Calculated properties

Crystal  Case  Functional  Remark  Common logarithm of an upper bound on the high-pressure-limit rate constant in s⁻¹ at 200 °C  Common logarithm of an upper bound on the high-pressure-limit rate constant in s⁻¹ at 300 °C  Common logarithm of an upper bound on the high-pressure-limit rate constant in s⁻¹ at 400 °C
gas-phase reaction Hf(NMe2)2(OiPr)2 → Hf(NMe2)2(OiPr) + OiPr  -  a collision-limit estimate on ωB97M(2)//PBE0-D3(BJ)  not checked against measurements  -36.9  -27.1  -20.1
gas-phase reaction Sc(hfac)3 → Sc(hfac)2 + hfac  hfac: hexafluoroacetylacetonato  a collision-limit estimate on ωB97M(2)//PBE0-D3(BJ)  not checked against measurements; the functionals disagree widely  -31.9  -22.6  -16.0
gas-phase reaction InH3(NMe3) → InH3 + NMe3  -  a collision-limit estimate on ωB97M-V//PBE0-D3(BJ)  not checked against measurements  7.2  8.9  10.1
the gas-phase reaction W(vinyl)Cl5 → WCl5 + vinyl  -  a collision-limit estimate on CCSD(T)//PBE0-D3(BJ)  not checked against measurements; spin-orbit coupling is treated only roughly  4.2  6.7  8.5
gas-phase reaction SnH2(OMe2) → SnH2 + Me2O  -  a collision-limit estimate on PBE0-D3(BJ)  not checked against measurements  9.8  10.9  11.7
gas-phase reaction AlH2(NiPr2) → AlH2 + NiPr2  -  a collision-limit estimate on ωB97M-V//PBE0-D3(BJ)  not checked against measurements  -24.5  -16.9  -11.6
gas-phase reaction [Zr(NH2)4]2 → 2 Zr(NH2)4  -  a collision-limit estimate on r2SCAN-D4//PBE0-D3(BJ)  not checked against measurements  4.6  7.4  9.4
the gas-phase reaction SnH3(nPr) → SnH3 + nPr  -  a collision-limit estimate on r2SCAN-D4//PBE0-D3(BJ)  not checked against measurements  -8.0  -3.3  0.0
gas-phase reaction Zr(OMe)4(NH2Me) → Zr(OMe)4 + MeNH2  -  a collision-limit estimate on ωB97M-V//PBE0-D3(BJ)  not checked against measurements  10.2  11.4  12.2
gas-phase reaction SbMe2(NHtBu) → SbMe2 + NHtBu  -  a collision-limit estimate on CCSD(T)//PBE0-D3(BJ)  not checked against measurements  -8.4  -3.5  -0.1
gas-phase reaction SiF3(NHtBu) → SiF3 + NHtBu  -  a collision-limit estimate on PBE0-D3(BJ)  not checked against measurements  -30.6  -21.8  -15.6
gas-phase reaction In(SiMe3)3 → In(SiMe3)2 + SiMe3  -  a collision-limit estimate on r2SCAN-D4//PBE0-D3(BJ)  not checked against measurements  -5.8  -1.3  1.8
gas-phase reaction Rh(C5Me5)(chd) → Rh(C5Me5) + chd  chd: 1,3-cyclohexadiene  a collision-limit estimate on ωB97M-V//PBE0-D3(BJ)  not checked against measurements; unsure, as CCSD(T) disagrees  -15.4  -9.1  -4.7
gas-phase reaction Co(allyl)(CO)3 → Co(allyl)(CO)2 + CO  -  a collision-limit estimate on ωB97M(2)//PBE0-D3(BJ)  not checked against measurements  0.8  3.8  5.9
the gas-phase reaction Si(NMe2)3 → Si(NMe2)2 + NMe2  -  a collision-limit estimate on CCSD(T)//PBE0-D3(BJ)  not checked against measurements  -2.7  1.1  3.7
gas-phase reaction Hf(SiCl3)(NMe2)3 → Hf(NMe2)3 + SiCl3  -  a collision-limit estimate on ωB97M(2)//PBE0-D3(BJ)  not checked against measurements  -18.6  -11.8  -7.1
gas-phase reaction AlMe3(NHMe2) → AlMe3 + HNMe2  -  a collision-limit estimate on ωB97M(2)//PBE0-D3(BJ)  not checked against measurements  5.9  8.1  9.6
gas-phase reaction Cu(hfac)(PH3) → Cu(hfac) + PH3  hfac: hexafluoroacetylacetonato  a collision-limit estimate on ωB97M(2)//PBE0-D3(BJ)  not checked against measurements  -1.4  1.8  4.0
gas-phase reaction SiMe3(NEt2) → SiMe2(NEt2) + Me  -  a collision-limit estimate on ωB97M-V//PBE0-D3(BJ)  not checked against measurements  -24.1  -16.7  -11.5
the gas-phase reaction GeCl(OiPr)3 → GeCl(OiPr)2 + OiPr  -  a collision-limit estimate on ωB97M-V//PBE0-D3(BJ)  not checked against measurements  -20.6  -13.3  -8.2
the gas-phase reaction TaCl4(OEt) → TaCl3(OEt) + Cl  -  a collision-limit estimate on PBE0-D3(BJ)  not checked against measurements  -24.6  -17.3  -12.3
gas-phase reaction Ti(MeCp)(NEtMe)3 → Ti(MeCp)(NEtMe)2 + NEtMe  -  a collision-limit estimate on r2SCAN-D4//PBE0-D3(BJ)  not checked against measurements  -8.6  -3.4  0.2
gas-phase reaction WOF4(py) → WOF4 + pyridine  py: pyridine  a collision-limit estimate on r2SCAN-D4//PBE0-D3(BJ)  not checked against measurements  6.3  8.5  9.9
gas-phase reaction SnCpMe3 → SnCpMe2 + Me  -  a collision-limit estimate on PBE0-D3(BJ)  not checked against measurements  -12.2  -6.8  -3.1